First-principles data

## the reaction MoF5* → MoF4* + F* on Mo/N-terminated β-Mo2N(001)
rev-vdW-DF2 results
remark: it probably has a faster way to split
r(Mo···F) of the scissile bond in the transition structure: 3.03 Å
imaginary frequency of the transition state (magnitude, rigid slab): 102 cm⁻¹
Q$_{ads}$^TS (Bader, net): -1.67 e
ZPVE correction to the forward barrier height: -0.03 eV

## MoF$_2$* → MoF* + F* on Mo(110) precovered with 6.2 I/nm², cell cross-section 1.12 nm^2
rev-vdW-DF2 results
remark: the saddle has no imaginary mode on a rigid slab
r(Mo···F) of the scissile bond in the transition structure: 2.93 Å
Q$_{ads}$^TS (Bader, net): -0.64 e
ZPVE correction to the forward barrier height: -0.02 eV